First-principles data

According to PBEsol on r2SCAN geometries, antimony diffusing by the vacancy mechanism in Al3Sc (Pm-3m) (on Al's site, paired with a vacancy of Al) (remark: not checked against measurements) has a vacancy–solute binding energy, positive for attraction of 0.47 eV. According to r2SCAN, titanium diffusing by the vacancy mechanism in HfC (Fm-3m) (on Hf's site, paired with a vacancy of Hf) (remark: not checked against measurements) has a vacancy–solute binding energy, positive for attraction of 0.61 eV. According to RPBE on r2SCAN geometries, osmium diffusing by the vacancy mechanism in WC (P-6m2) (on C's site, paired with a vacancy of C) (remark: not checked against measurements; the host rearranges differently round the pair and the lone vacancy) has a vacancy–solute binding energy, positive for attraction of 1.43 eV. At the optB86b-vdW on r2SCAN geometries level, tungsten diffusing by the vacancy mechanism in RuSi (Pm-3m) (on Ru's site, paired with a vacancy of Ru) (remark: not checked against measurements; may not be converged with the cell's size) shows a vacancy–solute binding energy, positive for attraction of -0.14 eV. According to RPBE on r2SCAN geometries, rhodium diffusing by the vacancy mechanism in TiN (Fm-3m) (on N's site, paired with a vacancy of N) (remark: not checked against measurements) has a vacancy–solute binding energy, positive for attraction of 0.05 eV. At the RPBE on r2SCAN geometries level, Cr migration by the vacancy mechanism in RhSi (Pnma) (on Rh's site, paired with a vacancy of Rh, axes b < a < c) (remark: not checked against measurements) shows a vacancy–solute binding energy, positive for attraction of 0.14 eV. At the optB86b-vdW on r2SCAN geometries level, palladium diffusing by the vacancy mechanism in Ta2C (P-3m1) (on Ta's site, paired with a vacancy of Ta) (remark: not checked against measurements) shows a vacancy–solute binding energy, positive for attraction of 0.76 eV. According to RPBE on r2SCAN geometries, palladium diffusing by the vacancy mechanism in ZrSi2 (Cmcm) (on Si's site, paired with a vacancy of Si, axes c < a < b) (remark: not checked against measurements) has a vacancy–solute binding energy, positive for attraction of -0.22 eV. At the PBEsol on r2SCAN geometries level, Sn migration by the vacancy mechanism in Ni2Al3 (P-3m1) (starting from Sn on Ni's site and a vacancy of Ni, whose lowest pair has Sn moved to Al's site) (remark: not checked against measurements; the host rearranges differently round the pair and the lone vacancy) shows a vacancy–solute binding energy, positive for attraction of 1.18 eV. According to RPBE on r2SCAN geometries, germanium diffusing by the vacancy mechanism in Mo3Si (Pm-3n) (on Mo's site, paired with a vacancy of Mo) (remark: not checked against measurements) has a vacancy–solute binding energy, positive for attraction of 0.54 eV. According to PBEsol on r2SCAN geometries, palladium diffusing by the vacancy mechanism in Mo2C (Pbcn) (on Mo's site, paired with a vacancy of Mo, axes a < c < b) (remark: not checked against measurements) has a vacancy–solute binding energy, positive for attraction of 0.45 eV. According to r2SCAN, hafnium diffusing by the vacancy mechanism in NbN (P-6m2) (on Nb's site, paired with a vacancy of Nb) (remark: not checked against measurements) has a vacancy–solute binding energy, positive for attraction of 0.38 eV. At the PBEsol on r2SCAN geometries level, tantalum diffusing by the vacancy mechanism in ScAl (Pm-3m) (on Sc's site, paired with a vacancy of Sc) (remark: not checked against measurements) shows a vacancy–solute binding energy, positive for attraction of 0.19 eV. At the r2SCAN level, cobalt diffusing by the vacancy mechanism in ZrC (Fm-3m) (on C's site, paired with a vacancy of C) (remark: not checked against measurements) shows a vacancy–solute binding energy, positive for attraction of 0.18 eV. At the PBEsol on r2SCAN geometries level, palladium diffusing by the vacancy mechanism in Ta2AlC (P6_3/mmc) (on Al's site, paired with a vacancy of Al) (remark: not checked against measurements) shows a vacancy–solute binding energy, positive for attraction of -0.15 eV. According to optB86b-vdW on r2SCAN geometries, platinum diffusing by the vacancy mechanism in IrAl (Pm-3m) (on Ir's site, paired with a vacancy of Ir) (remark: not checked against measurements) has a vacancy–solute binding energy, positive for attraction of 0.14 eV. According to PBEsol on r2SCAN geometries, nickel diffusing by the vacancy mechanism in IrSi (Pnma) (on Si's site, paired with a vacancy of Si, axes b < a < c) (remark: not checked against measurements) has a vacancy–solute binding energy, positive for attraction of 0.16 eV. At the PBEsol on r2SCAN geometries level, titanium diffusing by the vacancy mechanism in RhAl (Pm-3m) (on Rh's site, paired with a vacancy of Rh) (remark: not checked against measurements) shows a vacancy–solute binding energy, positive for attraction of 0.17 eV. At the RPBE on r2SCAN geometries level, migration of the Os_N–V_N pair in TiAlN2 (I4_1/amd) (an ordered alloy) (remark: not checked against measurements) shows a vacancy–solute binding energy, positive for attraction of 1.22 eV. At the RPBE on r2SCAN geometries level, Mg migration by the vacancy mechanism in NbC (Fm-3m) (on Nb's site, paired with a vacancy of Nb) (remark: not checked against measurements; the ideal crystal is unstable in this method) shows a vacancy–solute binding energy, positive for attraction of -0.09 eV. According to r2SCAN, Zr migration by the vacancy mechanism in V2N (P-31m) (on V's site, paired with a vacancy of V) (remark: not checked against measurements) has a vacancy–solute binding energy, positive for attraction of 0.31 eV. According to PBEsol on r2SCAN geometries, Sc migration by the vacancy mechanism in Ti2AlN (P63/mmc) (on Al's site, paired with a vacancy of Al) (remark: not checked against measurements) has a vacancy–solute binding energy, positive for attraction of -0.01 eV. At the r2SCAN level, Bi migration by the vacancy mechanism in Ru2Al3 (I4/mmm) (starting from Bi on Ru's site and a vacancy of Ru, whose lowest pair has Bi moved to Al's site) (remark: not checked against measurements; the host rearranges differently round the pair and the lone vacancy) shows a vacancy–solute binding energy, positive for attraction of 0.74 eV. At the PBEsol on r2SCAN geometries level, osmium diffusing by the vacancy mechanism in MoC (P-6m2) (on Mo's site, paired with a vacancy of Mo) (remark: not checked against measurements) shows a vacancy–solute binding energy, positive for attraction of 0.28 eV.